monoclinic HfO2, complex formed by hafnium-site yttrium and hafnium-site yttrium, charge -1, spin 1/2, about C1 symmetry, nucleus: Y with 7 O at 2.17 to 2.34 Å, part of the defect, 2.33 Å from the atom with the most spin
functional: HSE06
remark: a lower, rearranged state exists; the isotropic part lacks core polarization
⁸⁹Y isotropic hyperfine coupling constant: 4.17 MHz
anisotropic ⁸⁹Y hyperfine parameter b (A∥ = a + 2b): 0.14 MHz

cubic Y2O3, complex formed by oxygen-site nitrogen and oxygen-site nitrogen, charge +1, spin 1/2, about C2 symmetry, nucleus: Y with 4 O at 2.25 Å and 2 N at 2.27 Å, 2.27 Å from the atom with the most spin
functional: r2SCAN on HSE06 geometries
remark: the isotropic part lacks core polarization
⁸⁹Y isotropic hyperfine coupling constant: 5.93 MHz
anisotropic ⁸⁹Y hyperfine parameter b (A∥ = a + 2b): -0.18 MHz